transition-state theory on rev-vdW-DF2//r2SCAN+rVV10 run on bare (111) face of copper, reaction Hf(MeCp)2Me(OMe) → Hf(MeCp)2(OMe)* + Me* (Hf(MeCp)2Me(OMe) = methoxo(methyl)bis(methylcyclopentadienyl)hafnium) at a full inhibitor layer of butylphosphonic acid (bound by BuPO3H2 → PC4H10O3* + ½ H2; 5.4 per nm²), 1.48 nm² surface unit cell, gas-phase pressure of 10 Pa (remark: not checked against measurements; a product has no bond to the surface, and might desorb; a surface atom is drawn up, over an unknown barrier; from a constrained structure, not a true saddle; the inhibitors move aside, over an unknown barrier; the top may be a constrained point on the way into the layer; with estimated vibrations) finished: log10(k_−1/s⁻¹) for the reverse step at 250 °C = 8.5
r²SCAN run on amorphous In2O3, In atom (bonded to 5 O; 3.28 Å from the defect) at an O vacancy holding one H (charge -1; as H on metal; the missing O was bonded to 3 In; nearest metals In at 2.1 Å, In at 2.4 Å, In at 2.5 Å, In at 3.2 Å and In at 3.6 Å) (remark: not checked against measurements; a learned potential made the glass; it may ionize in a larger cell; metals trap two of the electrons, and in HSE06 such forms are almost never as stable as charge +1; includes a lasting rearrangement of the glass; without the cell's charged background, about 0.2 eV higher per unit of positive charge; with the core hole its sign may differ) finished: initial-state chemical shift of the In 1s binding energy from its mean in the defect-free film = 0.02 eV, In 1s BE shift (initial state only, same atom, defective minus pristine) = 0.03 eV
RPBE//rev-vdW-DF2 run on OH adsorbed on Si-terminated C54-TiSi2(111) (remark: the same calculation in rev-vdW-DF2 missed its lab check) finished: formation energy with H2O(g) and H2(g) as reference states = -0.44 eV
optB88-vdW//r2SCAN+rVV10 run on amorphous HfO2 with no terminating surface groups, reaction MoO2Cl2 → MoO2Cl* + Cl*, A = 1.19 nm² per cell (remark: not checked against measurements; one patch of a glass that a learned potential made; the path is probably at a poor site) finished: E(adsorbed products) − E(separated reactants) = -2.56 eV
scalar-relativistic r2SCAN run on single gas-phase pair of neutral P and Cr atoms, for the lowest-energy unrestricted determinant found finished: ⟨S²⟩ value at R = 1.1 Å = 3.90, ⟨S²⟩ value at R = 1.2 Å = 3.79, ⟨S²⟩ value at R = 1.3 Å = 3.78, ⟨S²⟩ value at R = 1.4 Å = 3.80, ⟨S²⟩ value at R = 1.5 Å = 3.83, ⟨S²⟩ value at R = 1.6 Å = 3.90
PBEsol run on wurtzite AlN with Ca on 16.7% of the cation sites and Si on 16.7% of the cation sites, (0001) film at +1% biaxial strain, one quasi-random Al32Ca8Si8N48 cell (remark: the same calculation in r2SCAN+rVV10 missed its lab check) finished: squared thickness-mode coupling factor k_t² = 6.9 %
rev-vdW-DF2//r2SCAN+rVV10 run on ZnEt2 adsorbed on bare anatase TiO2(101), coverage 0.52 × 10¹⁴ cm⁻², molecular state (remark: not checked against measurements) finished: E_slab+ads − E_slab − E_ads,free = -0.67 eV
r2SCAN+rVV10//rev-vdW-DF2 run on Co(0001) surface step *Co(acac)2 + *H → *Co(acac) + *Hacac, Hacac: acetylacetone (enol), acac: acetylacetonate (remark: this method puts whole depositions too far uphill; its magnetic state may differ from rev-vdW-DF2's) finished: reaction energy E_rxn, non-interacting separate adsorbates = 0.94 eV
r2SCAN+rVV10 run on single Ir adatom on a free-standing pristine GaSe monolayer (remark: this method missed its lab check; may not be converged) finished: ETS − E_free atom for penetration through the sheet = -1.60 eV, ETS for penetration vs. bulk Ir = 5.99 eV
r2SCAN+rVV10 run on hydrogenated amorphous silicon carbonitride (SiCN:H) with 39% H (modelled as Si36N22C28H54), reaction Si-CH3 + HF → Si-F + CH4 of one molecule with one Si-CH3 bond, at one 1.86 Å bond picked as typical, with the attacked Si bonded to 3 N and 1 C, and the leaving C to 3 H and 1 Si at angles of 109°, 112° and 113° to the bond, with the molecule beside it, before it reacts (remark: the glass is a bond-switching model) finished: Bader atomic charge Q of the attacked silicon centre = 3.03 e, net atomic charge of the leaving C from Bader analysis = -0.72 e, Bader charge on the F atom of the molecule = -0.80 e, Bader charge on the transferred H atom = 0.71 e
r²SCAN run on fcc Rh(111) after random deposition of 8.0 H atoms per nm² and a subsequent anneal, ensemble average over 2 supercells, each 100 Å² in surface area (remark: not checked against measurements) finished: k∥-conserving fraction of electron reflection = 0.77, interband reflection fraction for electrons = 0.38
HSE06 run on cubic yttrium oxide (#206), substitutional B impurity at the Y site, site 8a, first coordination shell 6 × O, average site–O distance 2.28 Å (remark: this charge state isn't settled) finished: shortest B–O bond length, q = 0 = 1.39 Å, boron displacement from the lattice site in the 0 charge state = 1.24 Å, shortest B–O bond length, q = -1 = 1.38 Å, boron displacement from the lattice site in the -1 charge state = 1.25 Å
HSE06 ΔSCF on r2SCAN geometries run on w-aluminum nitride, pair made of a substitutional Ge impurity at the Al site and a native N interstitial, charge 0, atom: Al with 5 N at 1.91 to 2.03 Å, 2.0 Å from the defect (remark: such values missed their lab check, which had only other elements) finished: ΔBE(Al 2p) vs. defect-free bulk = 0.11 eV
rev-vdW-DF2//r2SCAN+rVV10 run on a-Al2O3 (7.2 OH/nm²), reaction O-[C2H6ClSi]* + MoO2Cl2 → O-MoO2Cl* + [C2H6ClSi]Cl at a full inhibitor layer of dichlorodimethylsilane (bound by SiMe2Cl2 + H* → SiC2H6Cl* + HCl; 3.6 per nm²), A = 1.11 nm² per cell (remark: not checked against measurements; one patch of a glass that a learned potential made; the slab has a lower form) finished: saddle-point energy relative to the isolated reactants = 1.73 eV, activation barrier from the adsorbed state = 2.11 eV, E(adsorbed products) − E(separated reactants) = 1.20 eV, reaction energy from the separated reactants to the separated products = 0.04 eV
HSE06 + Boltzmann transport with a constant relaxation time run on barium aluminum silicide (BaAl2Si2) (#139), after r2SCAN structural relaxation (remark: the same calculation in r2SCAN missed its lab check on Hall coefficients for a constant mean free path; a component's sign depends on the scattering that is assumed) finished: ordinary low-field Hall coefficient RH for B ∥ a at 295 K (negative for electrons) = 8.88 ×10⁻¹⁰ m³/C, low-field ordinary Hall coeff. (295 K, B ∥ c, n-type negative) = -6.91 ×10⁻¹⁰ m³/C, direction-averaged ordinary low-field Hall coefficient RH at 295 K (negative for electrons) = 3.62 ×10⁻¹⁰ m³/C
ωB97X-D3(BJ) run on gaseous ZrCl2Br2⁻, doublet, anion of: dibromodichlorozirconium finished: charge on the Zr atom from Hirshfeld population analysis (HPA) = 0.31 e, Hirshfeld charge per Cl atom = -0.33 e, Hirshfeld charge per Br atom = -0.33 e, Hirshfeld spin density on Zr = 0.83, Hirshfeld ρs per Cl atom = 0.04, Hirshfeld ρs per Br atom = 0.05
r2SCAN-D4//ωB97X-D3(BJ) run on pre-reaction adduct for gas-phase formation of SiCl2(CH2CH2CH3) and SiCl(OSiH3)3 from SiCl3(CH2CH2CH3) and Si(OSiH3)3, doublet; second reactant: a molecular model of an E′ centre, which is a threefold Si with an unpaired electron; surface modeled: silica (remark: not checked against measurements) finished: relative enthalpy ΔH at 298 K (isolated reactants taken as zero) = -21.4 kJ/mol
detailed balance with unit sticking on optB88-vdW//rev-vdW-DF2 run on SiCl3OH surface species on an WSi2(112) slab (tetragonal, Si-terminated) (remark: the same calculation in rev-vdW-DF2 missed its lab check on binding energies) finished: log10 of the desorption rate constant in s⁻¹ at 200 °C = 10.8, log10 of the desorption rate constant in s⁻¹ at 300 °C = 11.8, log10 of the desorption rate constant in s⁻¹ at 400 °C = 12.4
r2SCAN-D4/SMD//B3LYP-D4 with no outer waters run on change from [TiF3(OH)(H2O)2] (distorted octahedron, spin multiplicity 1) to [TiF3(OH)(H2O)] (trigonal bipyramid, spin multiplicity 1) in aqueous medium, equation balanced using liquid H2O (remark: not checked against measurements) finished: ΔG⦵ at 25 °C = 15.4 kJ/mol
HSE06 on r2SCAN geometries run on amorphous In-Ga-Zn-O (In:Ga:Zn = 4:2:3), Zn atom (neighbours O at 1.88, 1.90 and 1.98 Å; H at 1.75 Å; nearest metal Ga at 2.98 Å; 1.75 Å from the defect) at an O vacancy holding one H (charge 0; as H on metal; the missing O was bonded to 2 In and 1 Zn; nearest metals In at 1.8 Å, Zn at 2.0 Å, In at 2.2 Å, In at 3.5 Å and Ga at 3.5 Å) (remark: not checked against measurements; a learned potential made the glass; it may ionize in a larger cell; the isotropic part lacks core polarization; this form is never the stable one in HSE06) finished: isotropic ⁶⁷Zn hyperfine coupling constant = 24.2 MHz, ⁶⁷Zn hyperfine principal value (smallest in magnitude) = 17.0 MHz, ⁶⁷Zn hyperfine principal value (intermediate in magnitude) = 18.8 MHz, ⁶⁷Zn hyperfine coupling Azz (largest-magnitude principal value) = 37.0 MHz
r2SCAN ΔSCF on r2SCAN+rVV10 geometries run on α-cristobalite SiO2(101) slab with single (Q3) silanols at a coverage of 4.9 nm⁻², C atom (in C4H12NO3Si; bonded to 2 H, O and N) of the adsorbed product of the step O-SiMe2(NMe2)* + O3 → O-SiMe2(NMeCH2-OOOH)* (earlier: SiMe2(NMe2)2 binds at O-H and loses NMe2 as HNMe2), adsorbed at an areal density of 0.61/nm² (remark: not checked against measurements; the product may have lower forms) finished: ΔBE(C 1s) relative to C bonded to 3 H and 1 N in Me2Si(NMe2)2(g) = 2.33 eV, initial-state C 1s binding-energy shift vs. C bound to 3 H and N in gas-phase bis(dimethylamino)dimethylsilane = 3.07 eV, final-state term of the C 1s CLS vs C bonded to 3 H and N in SiMe2(NMe2)2(g) = -0.74 eV
transition-state theory on HSE06-D3(BJ)//r2SCAN+rVV10 run on a-Si3N4 with an areal density of 4.3 per nm² for NH2 and 4.3 per nm² for NH, reaction N-H* + MoCl5 → N-MoCl4* + HCl at a full inhibitor layer of benzoic acid (bound by PhCOOH + NH2* → C7H5O2* + NH3; 4.3 per nm²), less one molecule per cell,, 1.16 nm² surface unit cell, gas-phase pressure of 10 Pa (remark: not checked against measurements; its edge-sharing tetrahedra may be unusually reactive; its electronic state is in doubt; one patch of a glass that a learned potential made; the slab has a lower form; with estimated vibrations) finished: activation energy of the reaction from the adsorbed state, from the local Arrhenius slope at 400 °C = 1.82 eV, log10(k/s⁻¹) from the adsorbed state at 400 °C = -2.9
r²SCAN run on amorphous In-Ga-Zn-O (In:Ga:Zn = 3:1:1), In atom (neighbours O at 2.05, 2.10, 2.15, 2.22 and 2.22 Å; nearest metal Ga at 3.15 Å; 4.66 Å from the defect) at an O vacancy (charge +1; the missing O was bonded to 4 In; nearest metals In at 2.1 Å, In at 2.2 Å, In at 2.5 Å, In at 2.6 Å and In at 3.6 Å) (remark: a learned potential made the glass; the structure isn't a minimum in HSE06; this form is never the stable one in HSE06) finished: Ns↑ − Ns↓ in the atom's PAW sphere = 0.004 electrons, p contribution to the atom's net spin in its projector augmented-wave (PAW) sphere = 0.005 electrons, spin-up minus spin-down d occupation in the atom's PAW sphere = 0.001 electrons
HSE06 on r2SCAN geometries run on InP (P63mc), slip by 1/3[-1-123] on (11-22), between atomic planes 1.33 Å apart (remark: not checked against measurements) finished: γus (normal relaxation only) = 1617 mJ/m²
PBE0-D3(BJ)//ωB97X-D3(BJ) run on the gas-phase reaction CH3CH2SH + Si(O)(OSiH3)3 → CH3CHSH + Si(OH)(OSiH3)3, second reactant: a molecular model of a non-bridging oxygen, which is an Si-O radical; surface modeled: silica (remark: not checked against measurements) finished: enthalpy of reaction at 298 K = -119.8 kJ/mol
r2SCAN-D4/SMD//B3LYP-D4 run on Si–O bond cleavage in Si(OH)3-OTi(OH)3 (titanium silicate cluster model) by H3PO4 in aqueous solution, associative attack at 1 molar etchant, with 3 more water molecules included explicitly (remark: this method missed its lab check; the change with temperature is unreliable; a lower path may exist; the metal has fewer neighbors than in many solids, so may react far more easily than its film; the metal may hold too few waters; forms with a further bridge, which can be much lower, were left out) finished: log10 of the Eyring rate constant per bond (s⁻¹) at 80 °C and 1 M etchant = 1.6, log10 of the Eyring rate constant per bond (s⁻¹) at 160 °C and 1 M etchant = 1.5
r2SCAN+rVV10 run on pseudomorphic Pb on monolayer WSe2, 1 monolayer finished: Φ = 4.22 eV, shortest interfacial bond length to substrate Se = 3.53 Å, net atomic charge from Bader analysis, per first-layer atom = 0.05 e, layer-resolved Hirshfeld spin moment per atom of the top layer, absolute value = 0.00 Bohr magnetons
r2SCAN+rVV10 run on clean (001) surface of GaAs in the β2(2×4) structure, reaction H2(g) → H* + H* (dissociative adsorption) at the two atoms of one dimer (bare As and bare As), dimer of the uppermost layer, lateral cell area of 2.55 nm² finished: change in activation energy on including ZPE, with the adsorbed state as the initial state = -0.06 eV, zero-point vibrational energy (ZPVE) correction to the TS energy, relative to the separated reactants = 0.01 eV, zero-point energy correction to the adsorption energy before reaction = 0.06 eV, ZPE(product) − ZPE(separated reactants) = 0.12 eV
r²SCAN run on amorphous InGaZnO4, O atom (bonded to 2 Ga and 2 Zn; 3.35 Å from the defect) at an O vacancy holding one H (charge -1; as H on metal; the missing O was bonded to 1 In and 3 Zn; nearest metals In at 1.4 Å, Zn at 2.2 Å, Zn at 2.4 Å, Zn at 3.0 Å and In at 3.2 Å) (remark: such values missed their lab check; a learned potential made the glass; metals trap two of the electrons, and in HSE06 such forms are almost never as stable as charge +1; includes a lasting rearrangement of the glass; the sign means little, as η is near 1) finished: C_Q (e²qQ/h) of ¹⁷O = 4.31 MHz, quadrupole asymmetry parameter η = 1
LDA run on Bi:Hf0.5Zr0.5O2 in the antipolar Pbca phase, 18.8 cation% Bi, with compensating V_O on 4.69% of O sites, zero pressure, one Hf13Zr13Bi6O61 SQS (remark: not checked against measurements) finished: energy referenced to the polar Pca21 structure = 5.7 meV per formula unit
LDA on r2SCAN+rVV10 geometries run on O_N–V_Al complex at the 180° domain wall parallel to (11-20) in wz-AlN, armchair inversion DW, two-site defect carrying charge -2 at (0.333, 0.667, 0) and (0.333, 0.667, -0.5) in the high-symmetry nonpolar cell, 1 per 107 Å² of DW, motion in the flat-wall approximation (remark: not checked against measurements; the defect partly reverses its neighbours; uncorrected for its images' field, which can attract the wall) finished: Eb (wall step through the defect, easier direction) = 0.834 eV, energy barrier for the domain wall to step through the defect in the harder direction = 1.182 eV, largest overall uphill energy for the domain wall to get past the defect, easier of the two directions = 2.229 eV, overall energy barrier for the domain wall to pass the defect, harder direction = 3.096 eV
r2SCAN+rVV10 run on wurtzite ZnO with Ca on 4.17% of the cation sites, stress-free, one quasi-random Zn46Ca2O48 cell, uniform polarization reversal through the layered hexagonal structure finished: average displacement of the anions with respect to the cations = 1.239 Å, effective charge per anion over the polarisation reversal path = -2.00 e